Computed values

compound	space group	case	method	remark	lowest zone-center optical phonon frequency (negative if imaginary) [cm⁻¹]
Ga2Se2Te	I41md	-	PBEsol+SOC	-	38.48
tetragonal SnPt$_2$Mg	I4/mmm	-	MACE-MPA-0 (machine-learned potential)	doubtful: it relaxed to a cell whose proportions differ from the given one's by over 8%	53.13
In2BiSe	R-3m	-	GGA-PBEsol	-	77.30
orthorhombic MgLi$_2$Br$_4$	Cmmm	+1.5% shear strain between [100] and [001]	MACE-MPA-0 (machine-learned potential)	-	58.42